gaseous MoCl2(CO)2, name: dicarbonyldichloromolybdenum | G0W0@ωB97X-D3(BJ)//ωB97X-D3(BJ) (remark: not checked against measurements) | ionization energy of occupied level 7, counted from the highest, degenerate levels grouped: 12.7 eV | ionization energy of occupied level 8, counted from the highest, degenerate levels grouped: 13.2 eV | ionization energy of occupied level 9, counted from the highest, degenerate levels grouped: 13.6 eV | ionization energy of occupied level 10, counted from the highest, degenerate levels grouped: 15.9 eV | ionization energy of occupied level 11, counted from the highest, degenerate levels grouped: 16.3 eV | ionization energy of occupied level 12, counted from the highest, degenerate levels grouped: 16.8 eV
gaseous Ta(SH), name: (sulfanyl)tantalum | G0W0@ωB97X-D3(BJ)//ωB97X-D3(BJ) (remark: not checked against measurements; a ground state's spin is unsure) | ionization energy of occupied level 7, counted from the highest, degenerate levels grouped: 14.1 eV | ionization energy of occupied level 8, counted from the highest, degenerate levels grouped: 22.0 eV
gaseous AuCl(NH3), name: amminechlorogold | G0W0@ωB97X-D3(BJ)//ωB97X-D3(BJ) (remark: not checked against measurements) | ionization energy of occupied level 7, counted from the highest, degenerate levels grouped: 19.2 eV | ionization energy of occupied level 8, counted from the highest, degenerate levels grouped: 22.9 eV | ionization energy of occupied level 9, counted from the highest, degenerate levels grouped: 30.4 eV
gaseous IrFCl2, name: dichlorofluoroiridium | G0W0@ωB97X-D3(BJ)//ωB97X-D3(BJ) (remark: not checked against measurements) | ionization energy of occupied level 7, counted from the highest, degenerate levels grouped: 11.9 eV | ionization energy of occupied level 8, counted from the highest, degenerate levels grouped: 12.5 eV | ionization energy of occupied level 9, counted from the highest, degenerate levels grouped: 12.9 eV | ionization energy of occupied level 10, counted from the highest, degenerate levels grouped: 13.2 eV | ionization energy of occupied level 11, counted from the highest, degenerate levels grouped: 13.5 eV | ionization energy of occupied level 12, counted from the highest, degenerate levels grouped: 13.9 eV
gaseous Mo(NtBu)2(NMe2), name: bis(tert-butylimido)(dimethylamido)molybdenum | G0W0@ωB97X-D3(BJ)//ωB97X-D3(BJ) (remark: not checked against measurements) | ionization energy of occupied level 7, counted from the highest, degenerate levels grouped: 11.8 eV | ionization energy of occupied level 8, counted from the highest, degenerate levels grouped: 12.0 eV | ionization energy of occupied level 9, counted from the highest, degenerate levels grouped: 12.2 eV | ionization energy of occupied level 10, counted from the highest, degenerate levels grouped: 12.6 eV | ionization energy of occupied level 11, counted from the highest, degenerate levels grouped: 12.9 eV | ionization energy of occupied level 12, counted from the highest, degenerate levels grouped: 13.1 eV
gaseous GeMe2(NH2)2, name: diaminodimethylgermane | G0W0@ωB97X-D3(BJ)//ωB97X-D3(BJ) | ionization energy of occupied level 7, counted from the highest, degenerate levels grouped: 14.4 eV | ionization energy of occupied level 8, counted from the highest, degenerate levels grouped: 14.7 eV | ionization energy of occupied level 9, counted from the highest, degenerate levels grouped: 16.1 eV | ionization energy of occupied level 10, counted from the highest, degenerate levels grouped: 17.0 eV
gaseous CoCl2Br, name: bromodichlorocobalt | G0W0@ωB97X-D3(BJ)//ωB97X-D3(BJ) (remark: not checked against measurements) | ionization energy of occupied level 7, counted from the highest, degenerate levels grouped: 12.2 eV | ionization energy of occupied level 8, counted from the highest, degenerate levels grouped: 12.3 eV | ionization energy of occupied level 9, counted from the highest, degenerate levels grouped: 12.4 eV | ionization energy of occupied level 10, counted from the highest, degenerate levels grouped: 12.4 eV | ionization energy of occupied level 11, counted from the highest, degenerate levels grouped: 12.8 eV | ionization energy of occupied level 12, counted from the highest, degenerate levels grouped: 13.1 eV
gaseous Al(OMe)2, name: dimethoxoaluminium | G0W0@ωB97X-D3(BJ)//ωB97X-D3(BJ) (remark: not checked against measurements) | ionization energy of occupied level 7, counted from the highest, degenerate levels grouped: 15.5 eV | ionization energy of occupied level 8, counted from the highest, degenerate levels grouped: 15.8 eV | ionization energy of occupied level 9, counted from the highest, degenerate levels grouped: 15.9 eV | ionization energy of occupied level 10, counted from the highest, degenerate levels grouped: 16.5 eV | ionization energy of occupied level 11, counted from the highest, degenerate levels grouped: 22.2 eV | ionization energy of occupied level 12, counted from the highest, degenerate levels grouped: 30.4 eV
gaseous IrClBr, name: bromochloroiridium | G0W0@ωB97X-D3(BJ)//ωB97X-D3(BJ) (remark: not checked against measurements) | ionization energy of occupied level 7, counted from the highest, degenerate levels grouped: 12.0 eV | ionization energy of occupied level 8, counted from the highest, degenerate levels grouped: 12.2 eV | ionization energy of occupied level 9, counted from the highest, degenerate levels grouped: 12.4 eV | ionization energy of occupied level 10, counted from the highest, degenerate levels grouped: 12.5 eV | ionization energy of occupied level 11, counted from the highest, degenerate levels grouped: 12.5 eV | ionization energy of occupied level 12, counted from the highest, degenerate levels grouped: 14.1 eV
gaseous GaCl(OEt), name: chloro(ethoxo)gallium | G0W0@ωB97X-D3(BJ)//ωB97X-D3(BJ) (remark: not checked against measurements) | ionization energy of occupied level 7, counted from the highest, degenerate levels grouped: 11.8 eV | ionization energy of occupied level 8, counted from the highest, degenerate levels grouped: 13.1 eV | ionization energy of occupied level 9, counted from the highest, degenerate levels grouped: 13.6 eV | ionization energy of occupied level 10, counted from the highest, degenerate levels grouped: 13.6 eV | ionization energy of occupied level 11, counted from the highest, degenerate levels grouped: 14.0 eV | ionization energy of occupied level 12, counted from the highest, degenerate levels grouped: 15.0 eV
gaseous Si2Me6, name: hexamethyldisilane | G0W0@ωB97X-D3(BJ)//ωB97X-D3(BJ) | ionization energy of occupied level 7, counted from the highest, degenerate levels grouped: 14.7 eV | ionization energy of occupied level 8, counted from the highest, degenerate levels grouped: 16.3 eV
gaseous PF5, name: phosphorus pentafluoride | G0W0@ωB97X-D3(BJ)//ωB97X-D3(BJ) | ionization energy of occupied level 7, counted from the highest, degenerate levels grouped: 19.2 eV
gaseous IrCp(thf), name: (cyclopentadienyl)(tetrahydrofuran)iridium | G0W0@ωB97X-D3(BJ)//ωB97X-D3(BJ) (remark: not checked against measurements; a ground state's spin is unsure) | ionization energy of occupied level 7, counted from the highest, degenerate levels grouped: 7.2 eV | ionization energy of occupied level 8, counted from the highest, degenerate levels grouped: 7.5 eV | ionization energy of occupied level 9, counted from the highest, degenerate levels grouped: 8.9 eV | ionization energy of occupied level 10, counted from the highest, degenerate levels grouped: 9.6 eV | ionization energy of occupied level 11, counted from the highest, degenerate levels grouped: 11.1 eV | ionization energy of occupied level 12, counted from the highest, degenerate levels grouped: 12.5 eV
gaseous HfCl2(OMe)2, name: dichlorodimethoxohafnium | G0W0@ωB97X-D3(BJ)//ωB97X-D3(BJ) (remark: not checked against measurements) | ionization energy of occupied level 7, counted from the highest, degenerate levels grouped: 13.0 eV | ionization energy of occupied level 8, counted from the highest, degenerate levels grouped: 16.0 eV | ionization energy of occupied level 9, counted from the highest, degenerate levels grouped: 16.2 eV | ionization energy of occupied level 10, counted from the highest, degenerate levels grouped: 22.5 eV | ionization energy of occupied level 11, counted from the highest, degenerate levels grouped: 24.1 eV | ionization energy of occupied level 12, counted from the highest, degenerate levels grouped: 30.8 eV
gaseous Mo(OH)4, name: tetrahydroxomolybdenum | G0W0@ωB97X-D3(BJ)//ωB97X-D3(BJ) (remark: not checked against measurements) | ionization energy of occupied level 7, counted from the highest, degenerate levels grouped: 13.1 eV | ionization energy of occupied level 8, counted from the highest, degenerate levels grouped: 13.3 eV | ionization energy of occupied level 9, counted from the highest, degenerate levels grouped: 13.7 eV | ionization energy of occupied level 10, counted from the highest, degenerate levels grouped: 16.1 eV | ionization energy of occupied level 11, counted from the highest, degenerate levels grouped: 16.8 eV | ionization energy of occupied level 12, counted from the highest, degenerate levels grouped: 17.1 eV
gaseous TiCl3(OPh), name: trichloro(phenoxo)titanium | G0W0@ωB97X-D3(BJ)//ωB97X-D3(BJ) (remark: not checked against measurements) | ionization energy of occupied level 7, counted from the highest, degenerate levels grouped: 12.5 eV | ionization energy of occupied level 8, counted from the highest, degenerate levels grouped: 12.7 eV | ionization energy of occupied level 9, counted from the highest, degenerate levels grouped: 12.8 eV | ionization energy of occupied level 10, counted from the highest, degenerate levels grouped: 12.9 eV | ionization energy of occupied level 11, counted from the highest, degenerate levels grouped: 13.1 eV | ionization energy of occupied level 12, counted from the highest, degenerate levels grouped: 13.3 eV
gaseous GeCl4(NHMe2), name: tetrachloro(dimethylamine)germanium | G0W0@ωB97X-D3(BJ)//ωB97X-D3(BJ) | ionization energy of occupied level 7, counted from the highest, degenerate levels grouped: 14.2 eV | ionization energy of occupied level 8, counted from the highest, degenerate levels grouped: 14.8 eV | ionization energy of occupied level 9, counted from the highest, degenerate levels grouped: 15.1 eV | ionization energy of occupied level 10, counted from the highest, degenerate levels grouped: 16.4 eV | ionization energy of occupied level 11, counted from the highest, degenerate levels grouped: 16.8 eV | ionization energy of occupied level 12, counted from the highest, degenerate levels grouped: 18.0 eV
gaseous Si2Cl6, name: hexachlorodisilane (HCDS) | G0W0@ωB97X-D3(BJ)//ωB97X-D3(BJ) | ionization energy of occupied level 7, counted from the highest, degenerate levels grouped: 14.9 eV | ionization energy of occupied level 8, counted from the highest, degenerate levels grouped: 15.2 eV | ionization energy of occupied level 9, counted from the highest, degenerate levels grouped: 17.5 eV | ionization energy of occupied level 10, counted from the highest, degenerate levels grouped: 18.8 eV
gaseous AsO2I, name: iododioxoarsenic | G0W0@ωB97X-D3(BJ)//ωB97X-D3(BJ) | ionization energy of occupied level 7, counted from the highest, degenerate levels grouped: 14.4 eV | ionization energy of occupied level 8, counted from the highest, degenerate levels grouped: 14.8 eV | ionization energy of occupied level 9, counted from the highest, degenerate levels grouped: 18.5 eV
gaseous Si(NHtBu), name: (tert-butylamido)silicon | G0W0@ωB97X-D3(BJ)//ωB97X-D3(BJ) (remark: not checked against measurements) | ionization energy of occupied level 7, counted from the highest, degenerate levels grouped: 13.4 eV | ionization energy of occupied level 8, counted from the highest, degenerate levels grouped: 13.4 eV | ionization energy of occupied level 9, counted from the highest, degenerate levels grouped: 13.8 eV | ionization energy of occupied level 10, counted from the highest, degenerate levels grouped: 14.2 eV | ionization energy of occupied level 11, counted from the highest, degenerate levels grouped: 15.0 eV | ionization energy of occupied level 12, counted from the highest, degenerate levels grouped: 15.5 eV
gaseous GeH(NMe2), name: (dimethylamido)hydridogermanium | G0W0@ωB97X-D3(BJ)//ωB97X-D3(BJ) | ionization energy of occupied level 7, counted from the highest, degenerate levels grouped: 15.5 eV | ionization energy of occupied level 8, counted from the highest, degenerate levels grouped: 15.7 eV | ionization energy of occupied level 9, counted from the highest, degenerate levels grouped: 17.3 eV
gaseous RuF6, name: ruthenium hexafluoride | G0W0@ωB97X-D3(BJ)//ωB97X-D3(BJ) (remark: not checked against measurements) | ionization energy of occupied level 7, counted from the highest, degenerate levels grouped: 17.1 eV | ionization energy of occupied level 8, counted from the highest, degenerate levels grouped: 17.7 eV | ionization energy of occupied level 9, counted from the highest, degenerate levels grouped: 18.5 eV | ionization energy of occupied level 10, counted from the highest, degenerate levels grouped: 19.3 eV | ionization energy of occupied level 11, counted from the highest, degenerate levels grouped: 19.8 eV | ionization energy of occupied level 12, counted from the highest, degenerate levels grouped: 19.9 eV
gaseous SnEtCl2, name: dichloro(ethyl)tin | G0W0@ωB97X-D3(BJ)//ωB97X-D3(BJ) (remark: not checked against measurements) | ionization energy of occupied level 7, counted from the highest, degenerate levels grouped: 12.8 eV | ionization energy of occupied level 8, counted from the highest, degenerate levels grouped: 13.4 eV | ionization energy of occupied level 9, counted from the highest, degenerate levels grouped: 13.9 eV | ionization energy of occupied level 10, counted from the highest, degenerate levels grouped: 14.6 eV | ionization energy of occupied level 11, counted from the highest, degenerate levels grouped: 15.0 eV | ionization energy of occupied level 12, counted from the highest, degenerate levels grouped: 16.0 eV
gaseous GaCl(NEtMe), name: chloro(ethylmethylamido)gallium | G0W0@ωB97X-D3(BJ)//ωB97X-D3(BJ) (remark: not checked against measurements) | ionization energy of occupied level 7, counted from the highest, degenerate levels grouped: 12.9 eV | ionization energy of occupied level 8, counted from the highest, degenerate levels grouped: 13.0 eV | ionization energy of occupied level 9, counted from the highest, degenerate levels grouped: 13.6 eV | ionization energy of occupied level 10, counted from the highest, degenerate levels grouped: 13.8 eV | ionization energy of occupied level 11, counted from the highest, degenerate levels grouped: 14.1 eV | ionization energy of occupied level 12, counted from the highest, degenerate levels grouped: 14.7 eV